Simulation summary

According to DFT-HSE06, AgYBaSe3 [Cmcm] has a ΔH_f of -1.78 eV/atom.